DFT results

When the AbA BaB AcA CaC stacking configuration of 4-layer WS2 (sites lettered from the bottom, anions in capitals) is calculated with optB86b-vdW (remark: not checked against measurements), the lattice constant set equal to that of the freestanding monolayer is 3.168 angstrom, the Eb per interface is 25.26 meV/Å^2, the potential step (top vacuum minus bottom vacuum) is -58.0 mV and the 2D polarization Pz (+z upward, normal to the layers) is -0.514 pC/m.
When 4L-MoS2 (AbA BcB CaC AcA) (sites lettered from the bottom, anions in capitals) is calculated with rev-vdW-DF2 (remark: not checked against measurements), the lattice constant set equal to that of the freestanding monolayer is 3.163 angstrom, the Eb per interface is 22.70 meV/Å^2, the potential step (top vacuum minus bottom vacuum) is -126.3 mV and the 2D polarization Pz (+z upward, normal to the layers) is -1.118 pC/m.
We ran r2SCAN+rVV10 on a 5-layer stack of BN in Ab Ca Ab Bc Ca stacking (sites lettered from the bottom, anions in capitals) and found that its lattice constant set equal to that of the freestanding monolayer is 2.498 angstrom, its potential step (top vacuum minus bottom vacuum) is 248.7 mV and its 2D polarization Pz (+z upward, normal to the layers) is 2.202 pC/m.
When a stack of two identically oriented WSe2 monolayers gliding from the AbA BcB to the AbA CaC arrangement (sites lettered from the bottom, anions in capitals) is calculated with optB86b-vdW (remark: not checked against measurements), the lattice constant set equal to that of the freestanding monolayer is 3.297 angstrom, the change in the potential step ΔV = V(vacuum above) − V(vacuum below) is 101.6 mV, the 2D switchable OOP polarization (half the absolute change in dipole moment per area) is 0.450 pC/m, the monolayer 2D elastic constant C11 is 125.7 N/m and the monolayer 2D elastic constant C12 is 22.8 N/m.
We ran r2SCAN+rVV10 on a stack of MoS2, WS2 and MoS2 (bottom to top) in AbA BaB AbA stacking (sites lettered from the bottom, anions in capitals, strained to a common lattice) (remark: not checked against measurements) and found that its lattice constant a is 3.172 angstrom, its equibiaxial strain in the MoS2 layer is 0.02 %, its equibiaxial strain in the WS2 layer is -0.04 %, its Eb per interface is 22.22 meV/Å^2, its potential step (top vacuum minus bottom vacuum) is 0.0 mV and its 2D polarization Pz (+z upward, normal to the layers) is 0.000 pC/m.
When a 3-layer stack of H-MoTe2 in AbA BcB CbC stacking (sites lettered from the bottom, anions in capitals) is calculated with rev-vdW-DF2 (remark: not checked against measurements), the lattice constant set equal to that of the freestanding monolayer is 3.523 angstrom, the Eb per interface is 23.38 meV/Å^2, the potential step (top vacuum minus bottom vacuum) is -58.6 mV and the 2D polarization Pz (+z upward, normal to the layers) is -0.519 pC/m.